Calculated properties

According to r2SCAN+rVV10, WSe$_{2}$(0001) [P6$_{3}$/mmc] grown on HfS$_{2}$(0001) [P-3m1] has an interfacial work of separation of 0.303 J m⁻², a shortest nearest-neighbour distance across the interface of 3.49 angstrom and an interfacial dipole of -0.216 eV.
At the r2SCAN+rVV10 with HSE06 band edges level, Sc$_{2}$O$_{3}$(110) [Ia-3] covered by Pd(100) [Fm-3m] (remark: this method failed a lab check: a barrier's change between two metals on one substrate) shows a Schottky barrier to the conduction band of 2.90 eV and a Schottky barrier to the valence band of 2.79 eV.
At the HSE06 with r2SCAN's spin-orbit shift level, a bilayer with TiNBr on top of PtTe$_{2}$ (remark: unreliable, as it has next to no gap) shows a calculated bandgap of PtTe$_{2}$ of 0.646 eV and a calculated bandgap of TiNBr of 1.60 eV.
At the HSE06+SOC level, the junction between In$_{0.125}$Al$_{0.125}$Ga$_{0.75}$As and GaAsP (P content 18.75%), pseudomorphic on GaAs(001) shows a conduction band offset E$_{c}$(GaAs$_{0.8125}$P$_{0.1875}$) − E$_{c}$(In$_{0.125}$Al$_{0.125}$Ga$_{0.75}$As) of 0.132 eV, a valence band offset E$_{v}$(In$_{0.125}$Al$_{0.125}$Ga$_{0.75}$As) − E$_{v}$(GaAs$_{0.8125}$P$_{0.1875}$) of 0.0477 eV, a calculated bandgap of In$_{0.125}$Al$_{0.125}$Ga$_{0.75}$As of 1.28 eV and a calculated bandgap of GaAs$_{0.8125}$P$_{0.1875}$ of 1.46 eV.
According to r2SCAN+rVV10, SrF$_{2}$(111) [Fm-3m] grown on MgB$_{9}$N(10-11) [R-3m] has an interfacial work of separation of 1.29 J m⁻², a shortest nearest-neighbour distance across the interface of 1.42 angstrom and an interfacial dipole of -1.41 eV.
According to r2SCAN+rVV10 with HSE06 band edges, Ca$_{2}$Nb$_{2}$O$_{7}$(110) [Fd-3m] covered by TiRu(110) [Pm-3m] (remark: this method failed a lab check: a barrier's change between two metals on one substrate) has a Schottky barrier to the conduction band of 0.471 eV and a Schottky barrier to the valence band of 2.46 eV.
According to r2SCAN+rVV10 with HSE06 band edges, the CaBr$_{2}$(010) [Pnnm]/YScO$_{3}$(100) [Pnma] heterointerface has a valence band offset E$_{v}$(CaBr$_{2}$) − E$_{v}$(YScO$_{3}$) of 0.403 eV and a conduction band offset E$_{c}$(CaBr$_{2}$) − E$_{c}$(YScO$_{3}$) of -0.0152 eV.
At the r2SCAN+rVV10 with HSE06 band edges level, Zn$_{2}$SnO$_{4}$(010) [Imma] [spinel (110)] covered by NbAs(101) [I4$_{1}$md] (remark: this method failed a lab check: a barrier's change between two metals on one substrate) shows a Schottky barrier to the conduction band of 0.0961 eV and a Schottky barrier to the valence band of 2.72 eV.